Simulation summary

Within r2SCAN+rVV10, a W atom (bonded to 6 F, and to 2 O of the surface) of intact adsorbed WF6 on hydroxylated monoclinic HfO2 (-111) facet with 2.3 terminal OH and 2.3 μ-OH groups per nm² (coverage 0.76 × 10¹⁴ cm⁻²) is found to have a smallest bonded W–F distance of 1.84 Å, a largest bonded W–F distance of 2.15 Å, a distance from W to the nearest surface O atom of 1.95 Å, a maximum bond length r_max(W–O_surf) of 1.97 Å and a z coordinate relative to the highest non-hydrogen atom of the slab without adsorbate of 0.8 Å. Within r2SCAN+rVV10, a W atom (in F5W; bonded to 5 F, and to O of the surface) of the adsorbed product of the step O-H* + WF6 → O-WF5* + HF on hydroxylated α-cristobalite SiO2(101) (single silanols, 4.9 OH/nm²) (coverage 0.61 × 10¹⁴ cm⁻²) (remark: the product may have lower forms) is found to have a smallest bonded W–F distance of 1.84 Å, a largest bonded W–F distance of 1.87 Å, an adsorbate–surface W–O bond length of 1.83 Å and a z coordinate relative to the highest non-hydrogen atom of the slab without adsorbate of 1.8 Å. Within r2SCAN+rVV10, a W atom (in F4W; bonded to 4 F, and to N of the surface) of reacted WF6 (split into F4W (on N and Si) and 2 × F (on Si)) on bare β-Si3N4(0001) (coverage 0.67 per nm²) (remark: the surface is metastable, as it has a lower form; other products may be lower) is found to have a smallest bonded W–F distance of 1.82 Å, a largest bonded W–F distance of 2.10 Å, an adsorbate–surface W–N bond length of 1.72 Å and a z coordinate relative to the highest non-hydrogen atom of the slab without adsorbate of 1.6 Å.